DFT results

## Al3Sc (scandium trialuminide) [Pm-3m, #221], freestanding (111) thin film (t = 3.07 nm), slab of 13 atomic layers, ordered N adlayer (3.5 atoms/nm²) on the top surface, 300 K, transport along [10-1], projected onto atomic spheres
r2SCAN results
G_layer/G_total (ballistic, layer 12 from the top, Al/Sc): 8.4 %
G_layer/G_total (ballistic, layer 13 from the top, Al/Sc): 9.5 %

## CoSi2 (cobalt disilicide) [Fm-3m, #225], freestanding (111) thin film (t = 1.53 nm), conduction along [10-1] at 300 K, partitioned by atomic-sphere projection weights, slab of 15 atomic layers cleaved to leave Si 0.77 Å above the underlying Co plane on each face
r2SCAN results
proportion of the total ballistic conductance G_bal in atomic plane 1 from the top (a plane of silicon): 3.3 %
proportion of the total ballistic conductance G_bal in atomic plane 2 from the top (a plane of cobalt): 18.3 %
proportion of the total ballistic conductance G_bal in atomic plane 3 from the top (a plane of silicon): 2.2 %
proportion of the total ballistic conductance G_bal in atomic plane 4 from the top (a plane of silicon): 1.9 %
proportion of the total ballistic conductance G_bal in atomic plane 5 from the top (a plane of cobalt): 13.9 %
proportion of the total ballistic conductance G_bal in atomic plane 6 from the top (a plane of silicon): 1.9 %

## NiAl (nickel monoaluminide) [Pm-3m, #221], freestanding (110) thin film (t = 1.82 nm), slab of 9 atomic layers, ordered F adlayer (8.6 atoms/nm²) on the top surface, 300 K, transport along [001], projected onto atomic spheres
r2SCAN results
fraction of the ballistic conductance carried by the adsorbed F atoms: 1.0 %
G_layer/G_total (ballistic, layer 1 from the top, Al/Ni): 12.0 %
G_layer/G_total (ballistic, layer 2 from the top, Al/Ni): 10.6 %
G_layer/G_total (ballistic, layer 3 from the top, Al/Ni): 9.7 %
G_layer/G_total (ballistic, layer 4 from the top, Al/Ni): 10.1 %
G_layer/G_total (ballistic, layer 5 from the top, Al/Ni): 10.1 %

## CoAl (cobalt aluminide) [Pm-3m, #221], freestanding [111]-oriented nanowire, 0.64 nm in diameter,, periodic Al7Co7 cell of 14 atoms, current parallel to the wire at 300 K, weighted by atomic-sphere projections
PBEsol results
remark: a lower magnetic state may have been missed
G_undercoordinated/G_total (ballistic): 93.0 %

## TiN [Fm-3m], free-standing 1.83 nm thick (111) film, 15 atomic layers, both faces Ti-terminated, 300 K, current along [10-1], by projection on atomic spheres
r2SCAN results
remark: magnetic here, unlike the bulk, perhaps spuriously
proportion of the total ballistic conductance G_bal in atomic plane 1 from the top (a plane of titanium): 14.0 %
proportion of the total ballistic conductance G_bal in atomic plane 2 from the top (a plane of nitrogen): 0.6 %
proportion of the total ballistic conductance G_bal in atomic plane 3 from the top (a plane of titanium): 7.2 %
proportion of the total ballistic conductance G_bal in atomic plane 4 from the top (a plane of nitrogen): 1.2 %
proportion of the total ballistic conductance G_bal in atomic plane 5 from the top (a plane of titanium): 12.6 %
proportion of the total ballistic conductance G_bal in atomic plane 6 from the top (a plane of nitrogen): 1.4 %

## Mo3Si [Pm-3n], free-standing 0.46 nm thick (111) film, 7 atomic layers, both faces Si-terminated, 300 K, current along [10-1], by projection on atomic spheres
r2SCAN results
proportion of the total ballistic conductance G_bal in atomic plane 7 from the top (a plane of silicon): 1.0 %

## Pd2Si (palladium silicide) [P-62m, #189], freestanding [0001]-oriented nanowire, 0.96 nm in diameter,, periodic Pd12Si6 cell of 18 atoms, current parallel to the wire at 300 K, weighted by atomic-sphere projections
r2SCAN results
G_undercoordinated/G_total (ballistic): 70.0 %

## Mo [Im-3m], free-standing 0.91 nm thick (111) film, 10 atomic layers, 300 K, current along [10-1], by projection on atomic spheres
r2SCAN results
proportion of the total ballistic conductance G_bal in atomic plane 1, counting from the top: 12.2 %
proportion of the total ballistic conductance G_bal in atomic plane 2, counting from the top: 10.0 %
proportion of the total ballistic conductance G_bal in atomic plane 3, counting from the top: 13.5 %
proportion of the total ballistic conductance G_bal in atomic plane 4, counting from the top: 6.6 %
proportion of the total ballistic conductance G_bal in atomic plane 5, counting from the top: 7.7 %

## MoP (molybdenum phosphide) [P-6m2, #187], freestanding (10-10) thin film (t = 0.84 nm), asymmetric slab of 6 atomic layers, ordered F adlayer of 9.7 atoms/nm² on the P-terminated top surface, T = 300 K, transport along [0001], projected onto atomic spheres
r2SCAN results
proportion of the total ballistic conductance G_bal in atomic plane 6 from the top (a plane of molybdenum): 39.9 %

## RuAl [Pm-3m], free-standing 3.01 nm thick (111) film, 35 atomic layers, both faces Al-terminated, 300 K, current along [10-1], by projection on atomic spheres
r2SCAN results
proportion of the total ballistic conductance G_bal in atomic plane 31 from the top (a plane of aluminum): 0.2 %
proportion of the total ballistic conductance G_bal in atomic plane 32 from the top (a plane of ruthenium): 4.6 %
proportion of the total ballistic conductance G_bal in atomic plane 33 from the top (a plane of aluminum): 0.2 %
proportion of the total ballistic conductance G_bal in atomic plane 34 from the top (a plane of ruthenium): 6.5 %
proportion of the total ballistic conductance G_bal in atomic plane 35 from the top (a plane of aluminum): 0.7 %

## Cu [Fm-3m], free-standing 1.24 nm thick (111) film, 6 atomic layers, 300 K, current along [10-1], by projection on atomic spheres
r2SCAN results
proportion of the total ballistic conductance G_bal in atomic plane 1, counting from the top: 17.3 %
proportion of the total ballistic conductance G_bal in atomic plane 2, counting from the top: 16.1 %
proportion of the total ballistic conductance G_bal in atomic plane 3, counting from the top: 16.6 %

## PtAl [P2_13, #198], freestanding [100]-oriented nanowire, 1.2 nm in diameter,, periodic Al19Pt19 cell of 38 atoms, current parallel to the wire at 300 K, weighted by atomic-sphere projections
r2SCAN results
G_undercoordinated/G_total (ballistic): 70.0 %